Simulation summary

At the r2SCAN, static, by perturbation theory level, NaCaP [F-43m] shows a powder's static d of 1.20 pm/V and a largest static d for like polarisations of 1.64 pm/V.